| Formula | Case | Functional | Remark | Result |
|---|---|---|---|---|
| TaSi₂/Cl/TaSi₂ stack ((0001)-oriented C40 leads, 6.7 Cl atoms/nm²) | stacking from bottom to top, close-packed rows parallel | PBEsol + Landauer transport | the same calculation in r2SCAN missed its lab check on sharp joins of pure metals; an idealized interface | specific resistance 9.41 fΩ m²; mean electron reflection probability 76.6 %; Landauer conductance per area 0.08138 ×10¹⁵ S/m² |
| hcp Zr (21-32) twin boundary | - | r2SCAN + Landauer transport | this method missed its lab check | specific resistance 3.02 fΩ m²; mean electron reflection probability 60.1 %; Landauer conductance per area 0.1991 ×10¹⁵ S/m² |
| bcc W(110) / Al-terminated θ-CuAl2(110) junction | bottom-up sequence, lattice matching 11:4 (surface cells), largest strain 2.3%, in-plane rotation of close-packed rows 13° per successive crystal | LAK + Landauer transport | the same calculation in r2SCAN missed its lab check on sharp joins of pure metals; an idealized interface; may not be converged; a lower structure may exist | specific resistance 3.20 fΩ m²; mean electron reflection probability (incident from the lower W) 67.7 %; mean electron reflection probability (incident from the upper CuAl2) 74.1 %; Landauer conductance per area 0.2219 ×10¹⁵ S/m² |
| Σ13 (431)[-111] symmetric tilt grain boundary in bcc W | - | PBEsol + Landauer transport | the same calculation in r2SCAN missed its lab check | specific resistance 1.32 fΩ m²; mean electron reflection probability 54.4 %; Landauer conductance per area 0.4134 ×10¹⁵ S/m² |
| the asymmetric 48.9° grain boundary (1 -4 0)/(-10 -2 7) (Σ51) in fcc Rh | - | LAK + Landauer transport | the same calculation in r2SCAN missed its lab check | specific resistance 0.444 fΩ m²; mean electron reflection probability (incident from the (1 -4 0) grain) 51.5 %; mean electron reflection probability (incident from the (-10 -2 7) grain) 50.8 %; Landauer conductance per area 1.154 ×10¹⁵ S/m² |
| D513 Ni2Al3(11-20) / 3 O atoms per nm² / D513 Ni2Al3(11-20) junction | stacking from bottom to top, close-packed rows parallel | PBEsol + Landauer transport | the same calculation in r2SCAN missed its lab check on sharp joins of pure metals; an idealized interface | specific resistance 0.782 fΩ m²; mean electron reflection probability 31.7 %; Landauer conductance per area 0.4048 ×10¹⁵ S/m² |
| Si-rich antiphase boundary on (0 0 1) with displacement vector 1/3[0 0 -1] in C11b MoSi2 | - | PBEsol + Landauer transport | the same calculation in r2SCAN missed its lab check on pure metals' clean boundaries; sensitive to the cell, as the crystal has few channels | specific resistance 2.49 fΩ m²; mean electron reflection probability 25.8 %; Landauer conductance per area 0.1034 ×10¹⁵ S/m² |
| fcc Rh(111) / 1 atomic plane of hcp Ru(0001) / fcc Rh(111) junction | listed from the bottom up, strained by up to 0.4%, close-packed rows parallel, the two leads twinned | r2SCAN + Landauer transport | this method missed its lab check on sharp joins of pure metals; an idealized interface; it has moments that may be an artifact | specific resistance 0.247 fΩ m²; mean electron reflection probability 35.3 %; Landauer conductance per area 1.430 ×10¹⁵ S/m² |
| Σ9 (110) twist grain boundary in fcc Cu | - | PBEsol + Landauer transport | the same calculation in r2SCAN missed its lab check | specific resistance 0.238 fΩ m²; mean electron reflection probability 21.9 %; Landauer conductance per area 0.9173 ×10¹⁵ S/m² |
| CsCl-type RuAl(110) / O (3.2 atoms/nm²) / CsCl-type RuAl(110) stack | stacking from bottom to top, close-packed rows parallel | r2SCAN + Landauer transport | this method missed its lab check on sharp joins of pure metals; an idealized interface; it has moments that may be an artifact | specific resistance 0.578 fΩ m²; mean electron reflection probability 44.0 %; Landauer conductance per area 0.7610 ×10¹⁵ S/m² |
| the bcc Mo(110) / about 4 Å of melt-quenched Mo2O5 / bcc Mo(110) junction | the lowest in energy of 3 small samples, listed from the bottom up, close-packed rows parallel | r2SCAN + Landauer transport | this method missed its lab check on sharp joins of pure metals; a learned potential made the glass; the film has reacted with the leads | specific resistance 3.15 fΩ m²; mean electron reflection probability 78.5 %; Landauer conductance per area 0.2492 ×10¹⁵ S/m² |
| 60-degree asymmetric boundary where the (-9 3 4) face of one C11b WSi₂ grain meets the (-5 -1 20) face of another | - | PBEsol + Landauer transport | the same calculation in r2SCAN missed its lab check on pure metals' clean boundaries; a form of nearly equal energy has another resistance; sensitive to the cell, as the crystal has few channels | specific resistance 14.2 fΩ m²; mean electron reflection probability (incident from the (-9 3 4) grain) 66.0 %; mean electron reflection probability (incident from the (-5 -1 20) grain) 71.6 %; Landauer conductance per area 0.04858 ×10¹⁵ S/m² |
| Σ3 (22-1)/(001) [1-10] asymmetric tilt grain boundary in gold, fcc phase | - | LAK + Landauer transport | the same calculation in r2SCAN missed its lab check | specific resistance 0.188 fΩ m²; mean electron reflection probability (incident from the (22-1) grain) 14.4 %; mean electron reflection probability (incident from the (001) grain) 13.8 %; Landauer conductance per area 0.7501 ×10¹⁵ S/m² |
| Σ21 (111) twist grain boundary in fluorite NiSi2 | - | LAK + Landauer transport | the same calculation in r2SCAN missed its lab check on pure metals' clean boundaries | specific resistance 3.96 fΩ m²; mean electron reflection probability 68.6 %; Landauer conductance per area 0.1730 ×10¹⁵ S/m² |
| Σ11 (441)/(-2-25)[1-10] asymmetric tilt grain boundary in fcc Ir | - | LAK + Landauer transport | the same calculation in r2SCAN missed its lab check | specific resistance 0.615 fΩ m²; mean electron reflection probability (incident from the (441) grain) 54.6 %; mean electron reflection probability (incident from the (-2-25) grain) 55.2 %; Landauer conductance per area 0.8931 ×10¹⁵ S/m² |
| bcc Mo(110) / about 7 Å of melt-quenched MoO2 / fcc Rh(111) junction | the lowest in energy of 3 small samples, listed from the bottom up, matched at 14:15 surface cells, strained by up to 1.7%, each crystal's close-packed rows turned from the last one's by 11° | LDA + Landauer transport | the same calculation in r2SCAN missed its lab check on sharp joins of pure metals; a learned potential made the glass; its magnetic state is unsure | specific resistance 5.38 fΩ m²; mean electron reflection probability (incident from the lower Mo) 86.6 %; mean electron reflection probability (incident from the upper Rh) 92.3 %; Landauer conductance per area 0.1663 ×10¹⁵ S/m² |
| hcp-Os(0001)/bcc-W(110) interface | bottom-up sequence, lattice matching 15:14 (surface cells), largest strain 1%, in-plane rotation of close-packed rows 11° per successive crystal | PBEsol + Landauer transport | the same calculation in r2SCAN missed its lab check; an idealized interface | specific resistance 1.16 fΩ m²; mean electron reflection probability (incident from the lower Os) 66.2 %; mean electron reflection probability (incident from the upper W) 46.2 %; Landauer conductance per area 0.4841 ×10¹⁵ S/m² |
| D023 Al3Zr(114) / 7 atomic planes of N-terminated rock-salt TiN(111) / D023 Al3Zr(114) junction | bottom/middle/top, coincidence cell of 1:8:1 surface cells, strained by ≤ 3.6%, parallel close-packed rows, top and bottom leads aligned | r2SCAN + Landauer transport | this method missed its lab check on sharp joins of pure metals; an idealized interface | specific resistance 3.77 fΩ m²; mean electron reflection probability 58.6 %; Landauer conductance per area 0.1555 ×10¹⁵ S/m² |
| fcc Ir(111) / L10 TiAl(101) junction | bottom layer first, 4 lower to 2 upper surface cells, strain at most 2.5%, close-packed rows parallel | r2SCAN + Landauer transport | this method missed its lab check on sharp joins of pure metals; an idealized interface; its magnetic state is unsure | specific resistance 1.31 fΩ m²; mean electron reflection probability (incident from the lower Ir) 74.9 %; mean electron reflection probability (incident from the upper TiAl) 46.0 %; Landauer conductance per area 0.4598 ×10¹⁵ S/m² |
| Σ19 (331)[1-10] symmetric tilt grain boundary in rock-salt TiN | - | LDA + Landauer transport | the same calculation in r2SCAN missed its lab check on pure metals' clean boundaries; its magnetic state is unsure | specific resistance 0.919 fΩ m²; mean electron reflection probability 54.1 %; Landauer conductance per area 0.5886 ×10¹⁵ S/m² |
| Ni substituting for Si at the asymmetric 104° grain boundary (2 -3 5)/(-1 0 -1) in MnP-type NiSi | lowest-energy configuration found, 1.58 antisites/nm² | r2SCAN + Landauer transport | this method missed its lab check on pure metals' clean boundaries; may depend on the cell's size; may not be converged | specific resistance 1.94 fΩ m²; mean electron reflection probability (incident from the (2 -3 5) grain) 52.0 %; mean electron reflection probability (incident from the (-1 0 -1) grain) 55.6 %; Landauer conductance per area 0.2772 ×10¹⁵ S/m² |
| interface of fcc Cu and C2/m Al₈Mo₃ with Cu(111) ∥ Al₈Mo₃(010) | bottom-up sequence, lattice matching 16:1 (surface cells), largest strain 2.9%, in-plane rotation of close-packed rows 1° per successive crystal | LAK + Landauer transport | the same calculation in r2SCAN missed its lab check on sharp joins of pure metals; an idealized interface; sensitive to the cell, as the crystal has few channels | specific resistance 31.8 fΩ m²; mean electron reflection probability (incident from the lower Cu) 98.0 %; mean electron reflection probability (incident from the upper Al8Mo3) 42.9 %; Landauer conductance per area 0.02214 ×10¹⁵ S/m² |
| the Σ9 (114)[1-10] symmetric tilt grain boundary in fluorite CoSi2 | - | PBEsol + Landauer transport | the same calculation in r2SCAN missed its lab check on pure metals' clean boundaries | specific resistance 1.59 fΩ m²; mean electron reflection probability 56.2 %; Landauer conductance per area 0.3539 ×10¹⁵ S/m² |
| the fcc Ir(111) / 7 atomic planes of N-terminated rock-salt TaN(111) / fcc Ir(111) junction | listed from the bottom up, matched at 4:3:4 surface cells, strained by up to 0.7%, each crystal's close-packed rows turned from the last one's by 30° then 30°, the two leads twinned | PBEsol + Landauer transport | the same calculation in r2SCAN missed its lab check on sharp joins of pure metals; an idealized interface; a lower structure may exist | specific resistance 2.68 fΩ m²; mean electron reflection probability 83.6 %; Landauer conductance per area 0.3117 ×10¹⁵ S/m² |
| CsCl-type RuAl(110) / 4 atomic planes of hcp Ti(0001) / CsCl-type RuAl(110) junction | bottom/middle/top, surface cell ratio 6:10:6, ε_max = 1.1%, in-plane rotation of close-packed rows between adjacent crystals 19° (lower interface), 19° (upper interface) | r2SCAN + Landauer transport | this method missed its lab check on sharp joins of pure metals; an idealized interface | specific resistance 3.71 fΩ m²; mean electron reflection probability 83.5 %; Landauer conductance per area 0.2252 ×10¹⁵ S/m² |
| the asymmetric 60° grain boundary (-3 3 -4)/(0 3 -1) in θ-CuAl2 | - | LAK + Landauer transport | the same calculation in r2SCAN missed its lab check on pure metals' clean boundaries | specific resistance 0.566 fΩ m²; mean electron reflection probability (incident from the (-3 3 -4) grain) 36.1 %; mean electron reflection probability (incident from the (0 3 -1) grain) 33.4 %; Landauer conductance per area 0.6135 ×10¹⁵ S/m² |
| junction of (111)-oriented fcc rhodium with (001)-oriented C49-phase ZrSi₂ | bottom-up sequence, lattice matching 17:4 (surface cells), largest strain 2.2%, in-plane rotation of close-packed rows 11° per successive crystal | r2SCAN + Landauer transport | this method missed its lab check on sharp joins of pure metals; an idealized interface; may not be converged; it has moments that may be an artifact | specific resistance 3.46 fΩ m²; mean electron reflection probability (incident from the lower Rh) 91.0 %; mean electron reflection probability (incident from the upper ZrSi2) 46.0 %; Landauer conductance per area 0.1980 ×10¹⁵ S/m² |
| Σ3 CSL asymmetric tilt boundary in bcc Nb (GB planes (552) and (112), rotation axis [1-10]) | - | r2SCAN + Landauer transport | this method missed its lab check; may not be converged | specific resistance 0.522 fΩ m²; mean electron reflection probability (incident from the (552) grain) 49.2 %; mean electron reflection probability (incident from the (112) grain) 49.7 %; Landauer conductance per area 0.9473 ×10¹⁵ S/m² |
| CsCl-type RuAl(110) / C11b MoSi2(110) junction | bottom-up sequence, lattice matching 11:8 (surface cells), largest strain 2.1%, in-plane rotation of close-packed rows 13° per successive crystal | LAK + Landauer transport | the same calculation in r2SCAN missed its lab check on sharp joins of pure metals; an idealized interface; sensitive to the cell, as the crystal has few channels | specific resistance 12.2 fΩ m²; mean electron reflection probability (incident from the lower RuAl) 95.7 %; mean electron reflection probability (incident from the upper MoSi2) 44.0 %; Landauer conductance per area 0.05718 ×10¹⁵ S/m² |
| the Σ3 (44-5)/(-2-27)[1-10] asymmetric tilt grain boundary in CsCl-type NiAl | - | r2SCAN + Landauer transport | this method missed its lab check on pure metals' clean boundaries | specific resistance 0.431 fΩ m²; mean electron reflection probability (incident from the (44-5) grain) 33.1 %; mean electron reflection probability (incident from the (-2-27) grain) 28.8 %; Landauer conductance per area 0.7191 ×10¹⁵ S/m² |
| the antiphase boundary on (3 1 0) with displacement vector 1/2[1 -1 1] in CsCl-type ScAl | - | PBEsol + Landauer transport | the same calculation in r2SCAN missed its lab check on pure metals' clean boundaries; without spin, though a magnetic state lies lower | specific resistance 2.85 fΩ m²; mean electron reflection probability 51.9 %; Landauer conductance per area 0.1822 ×10¹⁵ S/m² |
| the Σ11 (332)[1-10] symmetric tilt grain boundary in CsCl-type IrAl | - | PBEsol + spin-orbit coupling + Landauer transport | the same calculation in r2SCAN missed its lab check on pure metals' clean boundaries; may not be converged | specific resistance 12.1 fΩ m²; mean electron reflection probability 78.8 %; Landauer conductance per area 0.06509 ×10¹⁵ S/m² |